Compound & Case & Theory & Remark & Result \\
\hline
reaction Cu(hfac)(vtms)* → Cu(CF3C(O)CC(CF3)O)(vtms)* + H* on Al-terminated θ-CuAl2(001) precovered with 15.9 Al per nm² & 1.83 nm² cell, hfac: hexafluoroacetylacetonate, vtms: vinyltrimethylsilane, SiC5H12 & harmonic transition-state theory on optB88-vdW//rev-vdW-DF2 & the same calculation in rev-vdW-DF2 missed its lab check on clean surfaces' barriers; the surface itself rearranges; a bond is so stretched that an adsorbate may be little more than its pieces; an adsorbed state may be short-lived; it may split as it lands; the barrier may be far too high, as the path may not begin at the reactant's lowest pose; may be too fast, as any rise to the separated fragments isn't counted & log10 of the forward rate constant in s⁻¹ at 200 °C -11.3; log10 of the forward rate constant in s⁻¹ at 300 °C -6.9; log10 of the forward rate constant in s⁻¹ at 400 °C -3.8 \\
the reaction SiCl3CH3* → SiCl2CH3* + Cl* on Co(0001) & - & harmonic transition-state theory on RPBE//rev-vdW-DF2 & further bonds break past the saddle; the reactant is unbound in this method, so this means little & log10 of the forward rate constant in s⁻¹ at 200 °C 1.9; log10 of the forward rate constant in s⁻¹ at 300 °C 3.8; log10 of the forward rate constant in s⁻¹ at 400 °C 5.0 \\
reaction Al(C2H5)(EtCp)* → Al(C2H5)* + (EtCp)* on Al/Ru-terminated RuAl(110) & - & harmonic transition-state theory on optB88-vdW//rev-vdW-DF2 & the same calculation in rev-vdW-DF2 missed its lab check on barriers; an adsorbate's ring lies on the surface, and has nearly left its metal & log10 of the forward rate constant in s⁻¹ at 200 °C 10.6; log10 of the forward rate constant in s⁻¹ at 300 °C 11.1; log10 of the forward rate constant in s⁻¹ at 400 °C 11.5 \\
reaction Ru(PhEt)(chd)* + O* → Ru(PhEt)* + cyclo[CH(O)CH2CH2CHCHCH]* on Ru(10-11) & PhEt: ethylbenzene, chd: 1,3-cyclohexadiene & harmonic transition-state theory on optB88-vdW//rev-vdW-DF2 & the same calculation in rev-vdW-DF2 missed its lab check on barriers; an adsorbed state has a lower form, perhaps behind a barrier; a lower path, on which other bonds change too, may exist; the path's real top is probably higher; only an estimate, as no saddle converged & log10(kf/s⁻¹) at 200 °C, per site at unit coverages -33.5; log10(kf/s⁻¹) at 300 °C, per site at unit coverages -25.3; log10(kf/s⁻¹) at 400 °C, per site at unit coverages -19.5 \\
CH₃OH* ⟶ CH₃O* + H* on the Si-terminated ZrSi₂(021) surface (c < a < b) & - & harmonic transition-state theory on RPBE//rev-vdW-DF2 & - & log10 of the forward rate constant in s⁻¹ at 200 °C 10.2; log10 of the forward rate constant in s⁻¹ at 300 °C 10.7; log10 of the forward rate constant in s⁻¹ at 400 °C 11.1; log10 of the reverse rate constant in s⁻¹ at 300 °C, per site at unit coverages -1.1; log10 of the reactive uptake coefficient per gas-surface collision at T = 300 °C -4.3 \\
reaction Rh(acac)(cod)* → Rh(cyclo[CH2CH2CHCHCH2CHCHCH])(acac)* + H* on Rh(211) precovered with 7.9 NH per nm² & 1.78 nm² cell, acac: acetylacetonate, cod: 1,5-cyclooctadiene & harmonic transition-state theory on optB88-vdW//rev-vdW-DF2 & the same calculation in rev-vdW-DF2 missed its lab check on clean surfaces' barriers; the surface itself rearranges; may be too fast, as any rise to the separated fragments isn't counted & log10 of the forward rate constant in s⁻¹ at 200 °C -1.1; log10 of the forward rate constant in s⁻¹ at 300 °C 1.3; log10 of the forward rate constant in s⁻¹ at 400 °C 3.0 \\
CH₃CH₂OH* → CH₃CHOH* + H* on Mo(110), 1.1 C6H5CH3 per nm² precoverage & 1.75 nm² cell & harmonic transition-state theory on optB88-vdW//rev-vdW-DF2 & the same calculation in rev-vdW-DF2 missed its lab check on clean surfaces' barriers & log10 of the forward rate constant in s⁻¹ at 200 °C 5.7; log10 of the forward rate constant in s⁻¹ at 300 °C 6.9; log10 of the forward rate constant in s⁻¹ at 400 °C 7.7; log10 of the reverse rate constant in s⁻¹ at 300 °C, per site at unit coverages 2.8 \\
the reaction acac* + NH3* → Hacac* + NH2* on Ir(100) & Hacac: acetylacetone (enol), acac: acetylacetonate & harmonic transition-state theory on optB88-vdW//rev-vdW-DF2 & the same calculation in rev-vdW-DF2 missed its lab check on barriers & log10(kf/s⁻¹) at 200 °C, per site at unit coverages 1.9; log10(kf/s⁻¹) at 300 °C, per site at unit coverages 3.6; log10(kf/s⁻¹) at 400 °C, per site at unit coverages 4.9; log10 of the reverse rate constant in s⁻¹ at 300 °C, per site at unit coverages 3.6 \\
Langmuir–Hinshelwood step Al(CH₃)(a) + H(a) → Al(a) + CH₄(a) on the Al-terminated (101̄1) face of Ni₂Al₃ & - & harmonic transition-state theory on optB88-vdW//rev-vdW-DF2 & the same calculation in rev-vdW-DF2 missed its lab check on barriers & log10(kf/s⁻¹) at 200 °C, per site at unit coverages -7.3; log10(kf/s⁻¹) at 300 °C, per site at unit coverages -3.8; log10(kf/s⁻¹) at 400 °C, per site at unit coverages -1.3; log10 of the reverse rate constant in s⁻¹ at 300 °C, per site at unit coverages -2.0 \\
elementary step Al(CH₃CH(CH₂)CH₃)3* → Al(CH₃CH(CH₂)CH₃)2* + CH₃CH(CH₂)CH₃* on a CH₂CHCH₂-precovered (1.8 nm⁻²) Al/Ni-terminated NiAl(110) slab & 1.64 nm² cell & harmonic transition-state theory on r2SCAN+rVV10//rev-vdW-DF2 & the same calculation in rev-vdW-DF2 missed its lab check on clean surfaces' barriers; the barrier may be too high, as the path starts above the reactants' lowest state; the saddle has no imaginary mode on a rigid slab; the layer rearranges into a higher form than its reference, and a lower one may exist; may be too fast, as any rise to the separated fragments isn't counted & log10 of the forward rate constant in s⁻¹ at 200 °C 7.0; log10 of the forward rate constant in s⁻¹ at 300 °C 7.8; log10 of the forward rate constant in s⁻¹ at 400 °C 8.4 \\
reaction cyclo[CCCHCHCHCH]* → cyclo[CCCCHCHCH]* + H* on Si/Ti-terminated C54-TiSi₂(131) (axes a < b < c) & - & harmonic transition-state theory on r2SCAN+rVV10//rev-vdW-DF2 & the same calculation in rev-vdW-DF2 missed its lab check on barriers & log10 of the forward rate constant in s⁻¹ at 200 °C 0.3; log10 of the forward rate constant in s⁻¹ at 300 °C 2.6; log10 of the forward rate constant in s⁻¹ at 400 °C 4.2; log10 of the reverse rate constant in s⁻¹ at 300 °C, per site at unit coverages 6.8 \\
the reaction AlH2(iPr-amd)* → AlH(iPr-amd)* + H* on Al/Cu-terminated η2-CuAl(001) (axes b < c < a) & iPr-amd: N,N'-diisopropylacetamidinate & harmonic transition-state theory on r2SCAN+rVV10//rev-vdW-DF2 & the same calculation in rev-vdW-DF2 missed its lab check on barriers & log10 of the forward rate constant in s⁻¹ at 200 °C 2.2; log10 of the forward rate constant in s⁻¹ at 300 °C 4.2; log10 of the forward rate constant in s⁻¹ at 400 °C 5.6; log10 of the reverse rate constant in s⁻¹ at 300 °C, per site at unit coverages 6.5; log10 of the reactive uptake coefficient per gas-surface collision at T = 300 °C 0.0 \\
breakdown of OC(O)CC(O)O already adsorbed on platinum (111) into CC(O)O* and CO₂* & - & harmonic transition-state theory on rev-vdW-DF2 & this method missed its lab check on barriers & log10 of the forward rate constant in s⁻¹ at 200 °C 6.1; log10 of the forward rate constant in s⁻¹ at 300 °C 7.4; log10 of the forward rate constant in s⁻¹ at 400 °C 8.4; log10 of the reverse rate constant in s⁻¹ at 300 °C, per site at unit coverages -3.1 \\
splitting of surface-bound SiH₃Cl into surface-bound SiH₂Cl and H on the Ni/Si-terminated (111) face of NiSi already carrying 7.8 adsorbed nickel atoms per square nanometer & 1.16 nm² cell & harmonic transition-state theory on optB88-vdW//rev-vdW-DF2 & the same calculation in rev-vdW-DF2 missed its lab check on clean surfaces' barriers; an adsorbed state may be short-lived; it may split as it lands; the saddle is mainly another motion than the bond's breaking & log10 of the forward rate constant in s⁻¹ at 200 °C 13.0; log10 of the forward rate constant in s⁻¹ at 300 °C 13.1; log10 of the forward rate constant in s⁻¹ at 400 °C 13.1 \\
reaction SiCl₄* → SiCl₃* + Cl* on Si-terminated NbSi₂(101̄2) precovered with 6.5 CH₃ per nm² & 1.53 nm² cell & harmonic transition-state theory on r2SCAN+rVV10//rev-vdW-DF2 & the same calculation in rev-vdW-DF2 missed its lab check on clean surfaces' barriers; the surface itself rearranges; the barrier may be too high, as the path starts above the reactants' lowest state; may include a further rebuilding of the surface; the barrier may be too low, as DFT didn't follow the whole path; may be too fast, as any rise to the separated fragments isn't counted & log10 of the forward rate constant in s⁻¹ at 200 °C -4.4; log10 of the forward rate constant in s⁻¹ at 300 °C -1.2; log10 of the forward rate constant in s⁻¹ at 400 °C 0.9 \\
reaction TiCpCl3* + H* → TiCpCl2* + HCl* on Al-terminated γ-TiAl(110) precovered with 6.6 H per nm² & 1.37 nm² cell & harmonic transition-state theory on optB88-vdW//rev-vdW-DF2 & the same calculation in rev-vdW-DF2 missed its lab check on clean surfaces' barriers; the layer rearranges into a lower form than its reference; the layer has a lower arrangement that the search missed; the path's real top is probably higher; only an estimate, as no saddle converged; may be too fast, as any rise to the separated fragments isn't counted & log10(kf/s⁻¹) at 200 °C, per site at unit coverages -2.1; log10(kf/s⁻¹) at 300 °C, per site at unit coverages 0.9; log10(kf/s⁻¹) at 400 °C, per site at unit coverages 3.0 \\